Computed values

crystal, symmetry, case, theory, result, experimental value
rhombohedral sodium trifluorostannate, #161, -, r²SCAN, density 3.78 g/cm³; energy above competing phases 27 meV/atom; cohesive energy 4.03 eV/atom, -
trigonal MgCd2P2, #164, -, r2SCAN+rVV10, density 5.08 g/cm³; energy above competing phases 42 meV/atom; cohesive energy 2.62 eV/atom, -
tetragonal vanadium pentoxide, #85, -, r2SCAN+rVV10, density 3.58 g/cm³; energy above competing phases -63 meV/atom; cohesive energy 5.95 eV/atom, "V2O5 (Pmmn): density 3.352 g/cm³ (295.75 K, pyknometry), cohesive energy 5.68 eV per atom (atomization enthalpy at 298 K, from measured heats, thermochemical cycle)"
tetragonal ReAlSi, #107, -, r²SCAN, density 9.92 g/cm³; cohesive energy 5.78 eV/atom, -
triclinic AgSb5S8, #2, -, r2SCAN+rVV10, density 4.70 g/cm³; energy above competing phases 10 meV/atom; cohesive energy 3.28 eV/atom, -
NaBaBr3, Cmcm, -, r²SCAN, density 4.13 g/cm³; energy above competing phases 17 meV/atom; cohesive energy 3.66 eV/atom, -
Zn4Sb2O9, P-3c1, -, r²SCAN, density 6.56 g/cm³; energy above competing phases 44 meV/atom; cohesive energy 4.02 eV/atom, -
Nb6AlSb, Pm-3, -, r²SCAN, density 8.16 g/cm³; energy above competing phases 27 meV/atom; cohesive energy 5.88 eV/atom; states at Fermi level 1.13 per eV per atom, -
monoclinic IrI2Cl, #12, -, r2SCAN+rVV10, density 6.53 g/cm³; energy above competing phases 25 meV/atom; cohesive energy 3.32 eV/atom, -
orthorhombic Pb2GaNbO6, #36, non-spin-polarized, r²SCAN, density 8.77 g/cm³; cohesive energy 5.24 eV/atom, -
Hf3Ir, I-42m, -, GGA-PBEsol, density 15.42 g/cm³; states at Fermi level 1.07 per eV per atom, -
chervetite (lead pyrovanadate), -, -, r2SCAN+rVV10, density 6.50 g/cm³; energy above competing phases -20 meV/atom; cohesive energy 5.50 eV/atom, "density 6.38 g/cm³ (chervetite, calculated from X-ray cell)"
tetragonal silver tantalate, -, -, r²SCAN, density 9.21 g/cm³; energy above competing phases 2 meV/atom; cohesive energy 6.10 eV/atom, AgTaO3 (perovskite type): density 9.244 g/cm³ (X-ray cell volume)
cubic HfSb, #198, -, r²SCAN, density 11.29 g/cm³; energy above competing phases 12 meV/atom; cohesive energy 5.07 eV/atom; states at Fermi level 0.40 per eV per atom, -
tetragonal LiAlOS, #129, -, r²SCAN, density 2.40 g/cm³; energy above competing phases 178 meV/atom; cohesive energy 4.82 eV/atom, -
rhombohedral LaIn3O6, #148, -, r²SCAN, density 6.20 g/cm³; energy above competing phases 80 meV/atom; cohesive energy 5.06 eV/atom, -
tetragonal La2MoO6, #142, -, r²SCAN, density 5.78 g/cm³; energy above competing phases -56 meV/atom; cohesive energy 6.57 eV/atom, -
monoclinic Si2B3O4N3, #8, -, r²SCAN, density 2.17 g/cm³; energy above competing phases 44 meV/atom; cohesive energy 6.63 eV/atom, -
rhombohedral sodium orthovanadate, #161, -, r²SCAN, density 2.91 g/cm³; energy above competing phases 31 meV/atom; cohesive energy 4.72 eV/atom, Na3VO4 (cubic): density 2.722 g/cm³
ZrBeB, P63/mmc, -, r²SCAN, density 5.24 g/cm³; energy above competing phases 20 meV/atom; cohesive energy 5.86 eV/atom; states at Fermi level 0.36 per eV per atom, -
monoclinic Na4AgPbBi2, #6, -, r2SCAN+rVV10, density 5.94 g/cm³; energy above competing phases 44 meV/atom; cohesive energy 2.29 eV/atom; states at Fermi level 0.18 per eV per atom, -
orthorhombic NbTc2Ge, #63, -, r²SCAN, density 10.05 g/cm³; energy above competing phases 7 meV/atom; cohesive energy 6.03 eV/atom; states at Fermi level 0.58 per eV per atom, -
cubic Li2BeSi, #216, -, r²SCAN, density 1.79 g/cm³; energy above competing phases 51 meV/atom; cohesive energy 3.08 eV/atom, -
cubic BaPtP, #198, -, r2SCAN+rVV10, density 8.63 g/cm³; energy above competing phases -173 meV/atom; cohesive energy 5.22 eV/atom; states at Fermi level 0.32 per eV per atom, -
tetragonal KTh2Sb4Te2, #139, -, r2SCAN+rVV10, density 7.13 g/cm³; energy above competing phases 12 meV/atom; cohesive energy 4.31 eV/atom; states at Fermi level 0.20 per eV per atom, -
cubic ZrPtBi, #216, -, r²SCAN, density 11.66 g/cm³; energy above competing phases 179 meV/atom; cohesive energy 5.18 eV/atom; states at Fermi level 1.21 per eV per atom, -
tetragonal MgPd6SnB, #131, -, r²SCAN, density 9.82 g/cm³; energy above competing phases -6 meV/atom; cohesive energy 4.50 eV/atom; states at Fermi level 0.36 per eV per atom, -
tetragonal Ni2PdGe, #140, -, r²SCAN, density 9.87 g/cm³; cohesive energy 4.55 eV/atom; states at Fermi level 0.253 per eV per atom, -
tetragonal MgBe2Si2, #139, -, r²SCAN, density 2.34 g/cm³; energy above competing phases 160 meV/atom; cohesive energy 3.63 eV/atom; states at Fermi level 0.16 per eV per atom, -
orthorhombic dithallium tritelluride, #62, -, r²SCAN, density 7.33 g/cm³; cohesive energy 2.41 eV/atom, "Tl2Te3 (monoclinic, Cc): density 7.988 g/cm³ (X-ray density, X-ray diffraction)"
tetragonal V7Pt, #139, -, r²SCAN, density 8.59 g/cm³; cohesive energy 5.07 eV/atom; states at Fermi level 0.65 per eV per atom, -
CsLiMoO4, I-4, -, r2SCAN+rVV10, density 3.58 g/cm³; energy above competing phases -8 meV/atom; cohesive energy 5.16 eV/atom, -